With r2SCAN+rVV10, we obtain for Mo2ReS4Se2 [Cm] a DOS within ~0.2 eV of EF of 0.553 states/eV per atom.